DFT results

crystal  symmetry  system  functional  remark  result  experimental value
BaAl2Ge2  I4/mmm  -  optB88-vdW  -  average DOS within approximately ±0.4 eV of the Fermi level 0.241 states/eV per atom  -
La2Y2O  No. 123  neutral O monovacancy, 30-atom supercell  r²SCAN  -  average DOS within approximately ±0.4 eV of the Fermi level 0.997 states/eV per atom  -
Co5NiSe8  No. 119  neutral native Ni interstitial, 28-atom supercell  r²SCAN  -  average DOS within approximately ±0.4 eV of the Fermi level 0.564 states/eV per atom  -
HfTi2Ni2Si3  No. 6  neutral Ni on the Ti site (9-fold site), 32-atom supercell  GGA-PBEsol  -  average DOS within approximately ±0.4 eV of the Fermi level 0.783 states/eV per atom  -
Zr6C3O2  No. 12  neutral O monovacancy, 33-atom supercell  r²SCAN  -  average DOS within approximately ±0.4 eV of the Fermi level 0.321 states/eV per atom  -
Ti2In5  P4/mbm  Nb substituting for In (site 2 of 2), 10% Nb  r²SCAN  -  average DOS within approximately ±0.4 eV of the Fermi level 0.716 states/eV per atom  -
Sc6CrTe2  No. 189  -  GGA-PBEsol  -  average DOS within approximately ±0.4 eV of the Fermi level 0.805 states/eV per atom  -
Ti3TaGe2Si6  C222  -  optB88-vdW  -  average DOS within approximately ±0.4 eV of the Fermi level 0.299 states/eV per atom  -
Hf2Zr2Ni3As8  No. 115  -  BEEF-vdW  -  average DOS within approximately ±0.4 eV of the Fermi level 0.426 states/eV per atom  -
Sr2RuGa3  No. 194  -  r²SCAN  -  average DOS within approximately ±0.4 eV of the Fermi level 0.543 states/eV per atom  -
Sc2ZrAlC  No. 123  -  LDA  -  average DOS within approximately ±0.4 eV of the Fermi level 0.413 states/eV per atom  -
Hf4C2SbAs  P-6m2  -  r²SCAN+SOC  -  average DOS within approximately ±0.4 eV of the Fermi level 0.417 states/eV per atom  -
PtSSe  No. 12  -  rVV10  -  average DOS within approximately ±0.4 eV of the Fermi level 0.207 states/eV per atom  -
W3Mo3RuIr  No. 146  neutral Ir monovacancy, 32-atom supercell  HISS  -  average DOS within approximately ±0.4 eV of the Fermi level 0.697 states/eV per atom  -
MgSc4PdCu2  No. 166  substitutional Au impurity at the Pd site, 1 of 4 replaced  r²SCAN  -  average DOS within approximately ±0.4 eV of the Fermi level 0.760 states/eV per atom  -
Hf2Ge  No. 140  substitutional Zn impurity at the Ge site, 1 of 8 replaced  HSE12  -  average DOS within approximately ±0.4 eV of the Fermi level 0.357 states/eV per atom  -
Ag3CuAl3  I4mm  -  MS-PBEl  -  average DOS within approximately ±0.4 eV of the Fermi level 0.275 states/eV per atom  -
LaY5As6  No. 12  neutral La on the Y site (site 3 of 3), 36-atom supercell  r²SCAN  -  average DOS within approximately ±0.4 eV of the Fermi level 0.081 states/eV per atom  -
D03-ordered Fe3Al  -  -  GGA-PBEsol  -  average DOS within approximately ±0.4 eV of the Fermi level 1.044 states/eV per atom; degree of spin polarisation around E_F -20.29 %; maximum site-projected spin moment 2.329 Bohr magnetons  ordered moment 1.46 μB (D03, for Fe, Fe1 site)
TiWCo4  No. 187  -  GGA-PBEsol  -  average DOS within approximately ±0.4 eV of the Fermi level 1.443 states/eV per atom; degree of spin polarisation around E_F -4.03 %; maximum site-projected spin moment 0.585 Bohr magnetons  -
Sr2FeTaO6  No. 225  substitutional F impurity at the O site, 1 of 24 replaced  GGA-PBEsol  not the ground state  average DOS within approximately ±0.4 eV of the Fermi level 0.194 states/eV per atom; degree of spin polarisation around E_F -67.45 %; total spin moment per cell 18.98 Bohr magnetons; maximum site-projected spin moment 3.820 Bohr magnetons  -
V9Te2Se6  P1  -  LDA  -  average DOS within approximately ±0.4 eV of the Fermi level 0.691 states/eV per atom  -
Mg2Sc3Pt3  No. 193  substitutional Ir impurity at the Pt site, 1 of 12 replaced  GGA-PBEsol  -  average DOS within approximately ±0.4 eV of the Fermi level 0.689 states/eV per atom  -
Fe2O3  No. 167  substitutional Sb impurity at the Fe site, 1 of 16 replaced  r²SCAN+rVV10  -  average DOS within approximately ±0.4 eV of the Fermi level 0.321 states/eV per atom; degree of spin polarisation around E_F -96.48 %; total spin moment per cell 73 Bohr magnetons; maximum site-projected spin moment 4.036 Bohr magnetons  -